hafnon (HfSiO₄), Si_Hf, charge +1, spin 1/2, about C1 symmetry, nucleus: O with 1 Si at 1.57 Å and 1 Hf at 2.05 Å, 2.57 Å from the atom with the most spin / HSE06 (remark: a lower, rearranged state exists) / isotropic ¹⁷O hyperfine coupling a -13.3 MHz / axial ¹⁷O hyperfine coupling b (A∥ = a + 2b) -16.3 MHz / quadrupole coupling eQVzz/h of ¹⁷O -3.18 MHz / field-gradient asymmetry η 0.82 / net spin on the atom (in its Voronoi cell) 0.094 electrons / net s spin on the atom (in its PAW sphere) 0.002 electrons